Computed values

[SevenNet-0+D3(BJ) (machine-learned potential)] Ca2NH (space group Fd-3m), neutral Ca vacancy, 32-atom cell, from the pure elements: formation energy = 4.8 eV
[r2SCAN+SOC] GeSi8C (space group Imm2), P substituting for Si (site 5 of 8), 1 in 40: density of states within about 0.4 eV of the Fermi level = 0.126 states/eV per atom
[EAM (force field)] Co₁₂Ni₃Pd (space group P6̄m2): elastic Debye temperature = 396.5 K
[DFT (PBEsol)] ClTl(001) (space group Fm3̄m), film 9.5 angstroms in thickness: surface energy = 0.1 J/m²
[DFT-LDA] BC₃Sc₃(110) (space group P4/mmm), film 11.7 angstroms in thickness: density of states within about 0.2 eV of the Fermi level = 0.271 states/eV per atom
[AM05] BaPtSi₃ (space group I4mm), substitutional Ag impurity at the Pt site (Ag_Pt), site fraction 1/5 (remark: doubtful: it includes the strain energy of another functional's geometry): substitution energy = 2.0 eV
[r2SCAN+D3(BJ)] AgCuF₆K₂ (space group I4/mmm): density of states within about 0.4 eV of the Fermi level = 0.323 states/eV per atom
[DFT (PBEsol)] HfPt₂ScSr(100) (space group I4̄m2), film 9.1 angstroms in thickness: work function = 3.5 eV